Simulation summary

formula & case & method & remark & result \\
\hline
isolated Co adatom on Rh(111) covered with 0.25 ML of C & - & r²SCAN+rVV10 & not checked against measurements; the search for paths was incomplete; the slab's magnetism may be an artefact; the added element's arrangement is assumed & hopping diffusion barrier in the easiest direction 1.184 eV \\
amorphous In-Ga-Zn oxide (In:Ga:Zn = 5:1:6) & O atom (bonded to 1 In and 3 Zn; 3.28 Å from the defect) at an O vacancy (charge +2; the missing O was bonded to 1 In, 1 Ga and 2 Zn; nearest metals Zn at 1.9 Å, Zn at 2.2 Å, Ga at 2.4 Å, In at 2.6 Å and Zn at 3.1 Å) & r²SCAN & not checked against measurements; a learned potential made the glass; without the cell's charged background, about 0.2 eV higher per unit of positive charge; with the core hole its sign may differ & initial-state O 1s binding-energy shift (relative to its element's mean in the defect-free film) -0.15 eV; initial-state O 1s binding-energy shift (relative to the same atom without the defect) -0.16 eV \\